{"compound": "CaMgAu4 intermetallic", "space_group": "F-43m", "method": "WC", "density of states within about 0.2 eV of the Fermi energy [states/eV per atom]": 0.540}
{"compound": "rhodium (Rh)", "space_group": "Im-3m", "method": "DFT (PBEsol)", "remark": "doubtful", "density of states within about 0.2 eV of the Fermi energy [states/eV per atom]": 2.007, "maximum local spin moment [μB]": 0.395}
{"compound": "ordered Ta3Te1.5S0.5", "space_group": "Amm2", "system": "at 4 GPa", "method": "MGGAC", "remark": "doubtful", "density of states within about 0.2 eV of the Fermi energy [states/eV per atom]": 0.587}
{"compound": "ditungsten trinitride (W2N3)", "space_group": "P6_3/mmc", "method": "DFT-LDA", "density of states within about 0.2 eV of the Fermi energy [states/eV per atom]": 0.426}
{"compound": "palladium germanide Pd2Ge3", "space_group": "P6_3/mmc", "method": "DFT (PBEsol)", "density of states within about 0.2 eV of the Fermi energy [states/eV per atom]": 0.345}
{"compound": "HfFePtSi2", "space_group": "I-4m2", "method": "WC", "density of states within about 0.2 eV of the Fermi energy [states/eV per atom]": 0.451}
{"compound": "calcium gold arsenide CaAuAs", "space_group": "P-6m2", "method": "DFT-LDA", "density of states within about 0.2 eV of the Fermi energy [states/eV per atom]": 0.306, "Fermi-surface average of v_F [10⁵ m/s]": 4.713, "isotropic shear modulus μ (Hill approximation) [GPa]": 31.47, "Young's modulus E in the Hill approximation [GPa]": 82.67, "stiffness matrix element C11 [GPa]": 168.8, "stiffness matrix element C12 [GPa]": 105.7}
{"compound": "Zr4Pd5In intermetallic", "space_group": "P4/mmm", "system": "[110] axis strained uniaxially by +2%", "method": "DFT (PBEsol)", "density of states within about 0.2 eV of the Fermi energy [states/eV per atom]": 0.899, "E_strain [meV per atom]": 1.612, "stress along the uniaxial loading direction (positive for tension) [GPa]": 1.583}